Relaxed structures from a DFT study of F on O's site next to F on O's site in HfO2 (Pca21); on the O site with 3 Hf at a mean 2.10 Å and the O site with 3 Hf at a mean 2.10 Å

They can include metastable forms, forms that only their symmetry keeps from distorting, and reference structures, such as a clean host or a free molecule. Many lattices were held, and may come from another functional. Learned potentials proposed many of the starting structures, and made any amorphous part.

A supercell with the defect (2 F, 48 Hf and 94 O atoms, charge +1, net moment 1 μB), relaxed in HSE06:
144
Lattice="-5.2461 -10.0602 5.0588 -5.2461 5.0301 -10.1176 5.2461 -5.0301 -10.1176" pbc="T T T"
Hf -0.132 -1.109 -17.813
O -1.346 0.151 -16.457
O -1.402 -4.808 -16.437
F -0.744 -2.304 -16.031
F -3.242 -2.795 -15.88
Hf -2.444 -6.192 -15.168
Hf 0.248 -3.971 -15.123
Hf -2.368 -1.006 -15.02
O -3.847 -5.214 -13.919
O -1.213 -4.847 -13.9
O -3.855 -0.153 -13.879
O -1.314 0.403 -13.83
O -4.542 -7.903 -13.364
O -1.925 -7.201 -13.367
O 0.719 -2.874 -13.385
O -4.521 -2.846 -13.407
O -1.921 -2.171 -13.389
Hf -0.193 -1.147 -12.699
Hf -2.789 -8.887 -12.636
Hf -5.433 -6.239 -12.612
Hf -0.184 -6.225 -12.618
Hf -2.803 -3.865 -12.626
Hf 2.448 -3.846 -12.638
Hf -2.822 1.239 -12.595
O -4.022 -10.298 -11.402
O -1.407 -9.87 -11.372
O -4.036 -5.219 -11.386
O 1.212 -5.219 -11.386
O -1.421 -4.86 -11.375
O 3.841 -4.826 -11.386
O -4.039 -0.172 -11.369
O -1.412 0.191 -11.364
O -3.344 -2.849 -10.856
O -0.721 -2.189 -10.862
O -3.335 -7.904 -10.842
O -5.959 -7.216 -10.817
O -0.709 -7.21 -10.826
O 1.92 -2.868 -10.835
O -5.956 -2.174 -10.843
O -3.34 2.193 -10.79
Hf -2.447 -11.242 -10.108
Hf -5.06 -8.926 -10.104
Hf 0.171 -8.893 -10.109
Hf -2.457 -6.214 -10.099
Hf 2.787 -6.198 -10.122
Hf -5.074 -3.859 -10.116
Hf 0.161 -3.847 -10.116
Hf -2.441 -1.172 -10.116
Hf -5.072 1.185 -10.106
O -3.83 -10.22 -8.856
O -3.835 -5.209 -8.859
O -6.461 -4.815 -8.858
O -1.213 -4.843 -8.852
O 4.029 -4.823 -8.882
O -6.471 0.193 -8.86
O -1.204 -9.874 -8.843
O 1.41 -5.223 -8.85
O -3.845 -0.181 -8.845
O -1.219 0.193 -8.849
O -1.912 -12.219 -8.293
O -4.529 -7.866 -8.303
O 0.745 -7.898 -8.278
O -1.896 -7.2 -8.301
O 3.345 -7.191 -8.301
O -4.532 -2.858 -8.304
O 0.712 -2.862 -8.306
O -7.159 -2.154 -8.307
O -1.911 -2.173 -8.311
O -4.548 2.174 -8.292
O -7.204 -7.107 -8.243
Hf 2.494 -8.935 -7.681
Hf -0.169 -11.222 -7.574
Hf -2.799 -8.873 -7.573
Hf -5.418 -6.192 -7.586
Hf -0.154 -6.198 -7.584
Hf -8.041 -3.85 -7.597
Hf -2.786 -3.864 -7.583
Hf 2.442 -3.864 -7.574
Hf -5.411 -1.189 -7.587
Hf -0.175 -1.171 -7.588
Hf -2.794 1.178 -7.587
O -4.031 -10.246 -6.334
O 1.225 -10.134 -6.33
O -1.421 -9.872 -6.308
O -9.266 -5.194 -6.332
O -4.02 -5.219 -6.325
O 1.239 -5.22 -6.313
O -1.391 -4.855 -6.323
O -6.639 -4.806 -6.32
O -4.005 -0.223 -6.318
O -1.406 0.189 -6.324
O -0.699 -12.199 -5.769
O -3.315 -7.891 -5.764
O -5.949 -7.191 -5.772
O -0.649 -7.215 -5.771
O -3.318 -2.875 -5.768
O 1.932 -2.877 -5.761
O -8.584 -2.817 -5.8
O -0.7 -2.175 -5.781
O -5.939 -2.146 -5.764
O -3.37 2.163 -5.766
Hf 0.177 -13.887 -5.08
Hf -2.48 -11.242 -5.057
Hf -5.078 -8.894 -5.064
Hf -7.669 -6.184 -5.063
Hf -5.064 -3.854 -5.055
Hf 0.177 -3.86 -5.052
Hf -2.422 -1.198 -5.058
Hf 0.085 -8.932 -5.002
Hf -2.441 -6.203 -5.05
O -3.848 -10.25 -3.798
O -1.23 -9.889 -3.782
O -9.092 -5.211 -3.818
O -3.833 -5.223 -3.799
O -6.461 -4.838 -3.79
O -1.213 -4.845 -3.792
O -3.843 -0.212 -3.799
O -1.226 0.193 -3.796
O -1.903 -7.216 -3.253
O -1.925 -12.236 -3.241
O -4.545 -7.893 -3.243
O -7.173 -7.188 -3.244
O -4.544 -2.869 -3.234
O 0.693 -2.832 -3.248
O -1.92 -2.165 -3.237
Hf -2.814 -8.89 -2.518
Hf -5.422 -6.208 -2.524
Hf -0.168 -6.199 -2.521
Hf -2.797 -3.859 -2.524
Hf -0.176 -1.153 -2.52
O -4.034 -10.254 -1.266
O -1.413 -9.878 -1.263
O -4.035 -5.22 -1.267
O -1.409 -4.842 -1.266
O -3.34 -7.893 -0.724
O -5.971 -7.206 -0.72
O -3.325 -2.868 -0.703
O -0.703 -2.151 -0.704
Hf -2.452 -11.233 0.019
Hf -5.081 -8.891 0.005
Hf -2.448 -6.221 -0.02
O -3.829 -5.234 1.247
O -3.851 -10.226 1.256
O -4.543 -7.875 1.811
